Al2O6Se in P321 | HSE | calculated lowest direct bandgap 4.60 eV | calculated E_gap with SO coupling 4.60 eV
Pt8Ti in I4/mmm | r²SCAN | ρ 19.59 g/cm3 | ΔE vs. competing phases -38 meV/atom | crystal binding energy relative to isolated atoms 6.06 eV atom⁻¹ | N(EF) 0.97 per eV per atom
Ba2F34Mg11Sb2Tl2 in P-1 | r2SCAN, from the elastic constants | polycrystalline longitudinal sound velocity 4.78 km/s | polycrystalline transverse sound velocity 2.70 km/s | Debye characteristic temperature from elastic data 380 K
Ge7Ti9 in P312 | GGA-PBEsol | ρ 6.19 g/cm3 | ΔE vs. competing phases 137 meV/atom | N(EF) 0.88 per eV per atom
L10 ZrHg in P4/mmm | GGA-PBEsol | rigidity modulus 25 GPa | modulus of elasticity in tension 70 GPa
O2Zr3(001) surface in Amm2 | GGA-PBEsol | surface formation energy 1.84 J m-2
GaO3Si in P-31m | HSE | 300 K lattice thermal conductivity (LTC) along a from the Peierls–Boltzmann equation using HSE06 50.75 W m-1 K-1 | BTE-calculated LTC along the b axis at 300 K using HSE06 50.75 W m-1 K-1 | HSE06 lattice thermal conductivity κ_lat in the c direction at 300 K from the phonon Boltzmann equation 30.78 W m-1 K-1 | HSE06 BTE mean free path Λ50 at 50% thermal conductivity accumulation at 300 K 309.8 nm | isotropic average of κl at 300 K in the absence of isotopic disorder (HSE06 Boltzmann transport calculation) 44.69 W m-1 K-1 | fraction of the scattering of heat-carrying phonons arising from four-phonon (4ph) processes in an HSE06 Boltzmann transport calculation at 300 K 2.5 %
BaCeP2 in R-3m, wavelength: 850, thickness: 1500, diameter: 20, bias: 2, gap: HSE06, bands: hse06 | a photodiode's simulation (drift-diffusion, with HSE06's gap and carriers and r2SCAN's spectrum) | bandwidth (BW) as a photodiode 2.18 GHz | quantum efficiency at a wavelength of 850 nm 100 % | bandwidth-efficiency product (BEP) 2.18 GHz | saturation photocurrent density 254.0 A/cm²
B5ThY in P2_1/c | r²SCAN | αV/3 at 300 K (r2SCAN, full QHA) 6.0 ×10⁻⁶ K⁻¹ | percentage of the positive CTE contribution offset by negative-Grüneisen modes at 300 K (r2SCAN) 0.00 % | average αK_T from 300 to 1000 K calculated with r²SCAN 3.08 MPa/K
MgTi3O in P4/mmm | r²SCAN | rigidity modulus 54 GPa | modulus of elasticity in tension 140 GPa
CaHgO2 in R-3m | HSE | calculated lowest direct bandgap 4.21 eV
YZr2Co3Sb2Te in P3m1 | r²SCAN | ρ 7.85 g/cm3 | ΔE vs. competing phases 142 meV/atom | crystal binding energy relative to isolated atoms 4.85 eV atom⁻¹